BaSrZn6In (P-3m1, No. 164), P-3m1 order with 100% unlike pairs | r2SCAN+SOC (remark: doubtful: it includes the strain energy of another functional's geometry) | formation energy: -0.2 eV per atom
ordered VPtS3Te0.5Se0.5 (Cm, No. 8), on the lattice of Nb2Pt2S6TeSe | PBEsol+DMFT | largest lasting moment of a d shell in the paramagnet: 1.019 μB | largest instantaneous moment of a d shell: 1.976 μB | mass enhancement of the quasiparticles: 2.241
Sr6ZnAl (Fmmm, No. 69) | vdW-DF-cx | density of states within about 0.4 eV of the Fermi level: 0.927 states/eV per atom
C7H6N2 (P21, No. 4) | HSE06+D3 | shortest distance from N to its first shell of neighbours: 1.025 Å | longest distance from N to its first shell of neighbours: 1.346 Å
CSi5 (C222, No. 21), +4.5% biaxial strain in the (010) plane, other dimensions held | r2SCAN meta-GGA | calculated smallest direct gap: 0.202 eV
Li2PbSnS2Se2 (P2), +0.75% biaxial strain in the (001) plane | DFT (PBEsol) | volume: 23 Å³ per atom
SrNiAgSi (R3m) | SevenNet-l3i5 (machine-learned potential) | elastic constant C44: 23.88 GPa | Poisson's ratio (Hill average): 0.306 | longitudinal speed of sound in a polycrystal: 4.249 km/s | transverse speed of sound in a polycrystal: 2.248 km/s | elastic Debye temperature: 271.7 K
In2HfBr5I (I4mm, No. 107) | HSE06 hybrid DFT | onset of strong absorption (10 per μm): 3.665 eV | reflectance at 589 nm: 15.78 % | refractive index at 589 nm: 2.318 | extinction coefficient at 589 nm: 0.000 | refractive index at 193 nm: 1.915 | extinction coefficient at 193 nm: 1.397